| Crystal | System | Method | Remark | Result |
|---|---|---|---|---|
| amorphous oxide with a metal composition of In:Ga:Zn = 1:2:1 | O atom (bonded to 1 In and 2 Ga; 3.60 Å from the defect) at an O vacancy (charge 0; the missing O was bonded to 1 Ga and 3 Zn; nearest metals Zn at 1.5 Å, Zn at 1.6 Å, Zn at 1.6 Å, Ga at 2.7 Å and In at 3.5 Å) | HSE06 on r2SCAN geometries | such values missed their lab check; a learned potential made the glass | ¹⁷O quadrupolar coupling constant C_Q 5.26 MHz |
| low-density amorphous InGaZnO4 (5.24 g/cm³) | O atom (bonded to 4 In; 2.99 Å from the defect) at an O vacancy holding two H (charge 0; as two H on metals; the missing O was bonded to 2 In and 1 Ga; nearest metals Ga at 1.8 Å, In at 2.3 Å, In at 2.4 Å, Ga at 3.2 Å and Ga at 3.4 Å) | HSE06 on r2SCAN geometries | such values missed their lab check; a learned potential made the glass | ¹⁷O quadrupolar coupling constant C_Q 3.44 MHz |
| amorphous In-Ga-Zn oxide (In:Ga:Zn = 1:3:2) | O atom (bonded to 2 Ga and 1 Zn at 1.82 to 2.08 Å), defect-free, quenched sample 1 | r2SCAN with semicore states | such values missed their lab check; a learned potential made the glass | ¹⁷O quadrupolar coupling constant C_Q 4.63 MHz |
| amorphous Ga2O3 (a-Ga2O3) | O atom (bonded to 4 Ga; 2.92 Å from the defect) at interstitial H (charge -1; as H on metal; nearest metals Ga at 1.5 Å, Ga at 2.9 Å, Ga at 2.9 Å, Ga at 3.0 Å and Ga at 3.0 Å) | LAK on r2SCAN geometries | such values missed their lab check; a learned potential made the glass; usually not the lowest form at this charge; includes a lasting rearrangement of the glass | ¹⁷O quadrupolar coupling constant C_Q 3.04 MHz |
| amorphous oxide with a metal composition of In:Ga:Zn = 5:1:3 | O atom (bonded to 2 In, 1 Ga and 1 Zn at 1.87 to 2.43 Å), defect-free, quenched sample 2 | LAK on r2SCAN geometries | such values missed their lab check; a learned potential made the glass | ¹⁷O quadrupolar coupling constant C_Q 1.77 MHz |
| amorphous gallium-zinc oxide (1:2 Ga:Zn) | O atom (bonded to 1 Ga and 3 Zn; 3.25 Å from the defect) at an O vacancy (charge +2; the missing O was bonded to 4 Zn; nearest metals Zn at 2.1 Å, Zn at 2.4 Å, Zn at 2.5 Å, Zn at 2.9 Å and Ga at 3.0 Å) | r2SCAN | such values missed their lab check; a learned potential made the glass; includes a lasting rearrangement of the glass | ¹⁷O quadrupolar coupling constant C_Q 3.05 MHz; quadrupole asymmetry parameter η 0.70 |
| amorphous In-Ga-Zn oxide (In:Ga:Zn = 2:1:2) | O atom (bonded to 1 Ga and 3 Zn; 3.50 Å from the defect) at interstitial H (charge -1; as H on metal; nearest metals Zn at 1.6 Å, Zn at 1.7 Å, Ga at 2.8 Å, Zn at 3.3 Å and Ga at 3.3 Å) | LAK on r2SCAN geometries | such values missed their lab check; a learned potential made the glass; usually not the lowest form at this charge | ¹⁷O quadrupolar coupling constant C_Q 3.83 MHz |
| amorphous oxide with a metal composition of In:Ga:Zn = 4:1:1 | O atom (bonded to 2 In and 2 Ga; 3.42 Å from the defect) at an O vacancy (charge +2; the missing O was bonded to 3 In and 1 Ga; nearest metals Ga at 2.1 Å, In at 2.5 Å, In at 2.5 Å, In at 2.6 Å and Zn at 2.8 Å) | r2SCAN | such values missed their lab check; a learned potential made the glass | ¹⁷O quadrupolar coupling constant C_Q 3.40 MHz; quadrupole asymmetry parameter η 0.31 |
| amorphous In-Ga-Zn oxide (In:Ga:Zn = 3:1:2) | O atom (bonded to 4 In; 3.99 Å from the defect) at interstitial H (charge +1; as a hydroxyl; nearest metals Ga at 2.4 Å, In at 2.6 Å, In at 2.6 Å, Zn at 2.7 Å and In at 2.8 Å) | r2SCAN | such values missed their lab check; a learned potential made the glass | ¹⁷O quadrupolar coupling constant C_Q 3.34 MHz; quadrupole asymmetry parameter η 0.16 |
| amorphous oxide with a metal composition of In:Ga:Zn = 4:2:3 | O atom (bonded to 2 In and 2 Zn; 3.36 Å from the defect) at interstitial H (charge -1; as H on metal; nearest metals Zn at 1.7 Å, In at 2.0 Å, Zn at 2.4 Å, Ga at 3.2 Å and In at 3.2 Å) | r2SCAN | such values missed their lab check; a learned potential made the glass; usually not the lowest form at this charge | ¹⁷O quadrupolar coupling constant C_Q 2.23 MHz; quadrupole asymmetry parameter η 0.35 |
| amorphous indium-zinc oxide (1:3 In:Zn) | O atom (bonded to 4 Zn; 3.86 Å from the defect) at an O vacancy (charge +2; the missing O was bonded to 2 In and 2 Zn; nearest metals In at 1.6 Å, Zn at 2.8 Å, In at 2.8 Å, Zn at 3.2 Å and Zn at 3.2 Å) | HSE06 on r2SCAN geometries | such values missed their lab check; a learned potential made the glass; includes a lasting rearrangement of the glass | ¹⁷O quadrupolar coupling constant C_Q -1.49 MHz |
| amorphous In-Ga-Zn oxide (In:Ga:Zn = 10:1:1) | O atom (of a hydroxyl; neighbours In at 2.24 Å (which has 6 O), In at 2.28 Å (6 O), In at 2.36 Å (6 O); H at 0.974 Å; 0.97 Å from the defect) at interstitial H (charge +1; as a hydroxyl; nearest metals In at 2.5 Å, In at 2.6 Å, In at 2.7 Å, In at 2.9 Å and In at 3.1 Å) | LAK on r2SCAN geometries | such values missed their lab check; a learned potential made the glass; includes a lasting rearrangement of the glass | ¹⁷O quadrupolar coupling constant C_Q -6.21 MHz; quadrupole asymmetry parameter η 0.49 |
| amorphous indium-zinc oxide (1:5 In:Zn) | O atom (bonded to 1 In and 3 Zn at 1.90 to 2.12 Å), defect-free, quenched sample 2 | r2SCAN | such values missed their lab check; a learned potential made the glass; the sign means little, as η is near 1 | ¹⁷O quadrupolar coupling constant C_Q 2.45 MHz; quadrupole asymmetry parameter η 0.99 |
| amorphous indium-zinc oxide (2:1 In:Zn) | O atom (neighbours In at 2.08 Å (which has 6 O), In at 2.10 Å (5 O), In at 2.23 Å (3 O); 2.43 Å from the defect) at an O vacancy holding one H (charge -1; as H on metal; the missing O was bonded to 3 In; nearest metals In at 1.5 Å, In at 2.1 Å, In at 2.4 Å, Zn at 2.4 Å and In at 3.6 Å) | LAK on r2SCAN geometries | such values missed their lab check; a learned potential made the glass; it may ionize in a larger cell; metals trap two of the electrons, and in HSE06 such forms are almost never as stable as charge +1; includes a lasting rearrangement of the glass | ¹⁷O quadrupolar coupling constant C_Q 4.79 MHz; quadrupole asymmetry parameter η 0.28 |
| amorphous indium-zinc oxide (1:1 In:Zn) | O atom (bonded to 2 In and 2 Zn; 2.93 Å from the defect) at an O vacancy (charge +2; the missing O was bonded to 3 In; nearest metals In at 1.9 Å, In at 2.1 Å, In at 2.6 Å, Zn at 2.9 Å and Zn at 3.3 Å) | HSE06 on r2SCAN geometries | such values missed their lab check; a learned potential made the glass; the sign means little, as η is near 1 | ¹⁷O quadrupolar coupling constant C_Q -1.76 MHz |
| amorphous indium-gallium oxide (1:2 In:Ga) | O atom (bonded to 2 In and 1 Ga; 3.27 Å from the defect) at an O vacancy (charge 0; the missing O was bonded to 1 In and 2 Ga; nearest metals Ga at 1.6 Å, Ga at 1.8 Å, In at 2.2 Å, Ga at 3.2 Å and Ga at 3.5 Å) | HSE06 on r2SCAN geometries | such values missed their lab check; a learned potential made the glass | ¹⁷O quadrupolar coupling constant C_Q 4.31 MHz |
| amorphous In-Ga-Zn oxide (In:Ga:Zn = 1:1:2) | O atom (bonded to 1 Ga and 3 Zn; 2.72 Å from the defect) at an O vacancy (charge +2; the missing O was bonded to 2 In and 2 Zn; nearest metals Zn at 1.7 Å, In at 2.6 Å, Ga at 3.0 Å, Zn at 3.1 Å and Zn at 3.2 Å) | HSE06 on r2SCAN geometries | such values missed their lab check; a learned potential made the glass; includes a lasting rearrangement of the glass; the sign means little, as η is near 1 | ¹⁷O quadrupolar coupling constant C_Q -2.28 MHz |
| amorphous indium-gallium oxide (3:1 In:Ga) | O atom (bonded to 4 In; 2.32 Å from the defect) at an O vacancy holding two H (charge 0; as two H on metals; the missing O was bonded to 3 In; nearest metals In at 1.9 Å, In at 2.1 Å, In at 2.1 Å, In at 3.7 Å and In at 3.7 Å) | LAK on r2SCAN geometries | such values missed their lab check; a learned potential made the glass | ¹⁷O quadrupolar coupling constant C_Q -1.83 MHz |
| amorphous indium-zinc oxide (5:1 In:Zn) | O atom (bonded to 2 In and 2 Zn; 2.98 Å from the defect) at an O vacancy holding one H (charge +1; as H on metal; the missing O was bonded to 4 In; nearest metals In at 2.0 Å, In at 2.2 Å, In at 2.8 Å, In at 3.0 Å and In at 3.6 Å) | HSE06 on r2SCAN geometries | such values missed their lab check; a learned potential made the glass | ¹⁷O quadrupolar coupling constant C_Q 2.33 MHz |
| amorphous oxide with a metal composition of In:Ga:Zn = 2:1:1 | O atom (bonded to 3 In and 1 Ga at 1.97 to 2.17 Å), defect-free, quenched sample 2 | LAK on r2SCAN geometries | such values missed their lab check; a learned potential made the glass | ¹⁷O quadrupolar coupling constant C_Q 2.54 MHz |
| amorphous oxide with a metal composition of In:Ga:Zn = 2:3:1 | O atom (bonded to 1 In and 3 Ga at 1.84 to 2.25 Å), defect-free, quenched sample 1 | LAK on r2SCAN geometries | such values missed their lab check; a learned potential made the glass | ¹⁷O quadrupolar coupling constant C_Q 3.22 MHz |
| amorphous oxide with a metal composition of In:Ga:Zn = 2:1:3 | O atom (bonded to 2 In and 1 Ga; 3.24 Å from the defect) at an O vacancy holding one H (charge -1; as H on metal; the missing O was bonded to 1 In, 2 Ga and 1 Zn; nearest metals Ga at 1.3 Å, In at 1.7 Å, Zn at 2.7 Å, Ga at 3.1 Å and Zn at 3.3 Å) | r2SCAN | such values missed their lab check; a learned potential made the glass; metals trap two of the electrons, and in HSE06 such forms are almost never as stable as charge +1 | ¹⁷O quadrupolar coupling constant C_Q 4.47 MHz; quadrupole asymmetry parameter η 0.48 |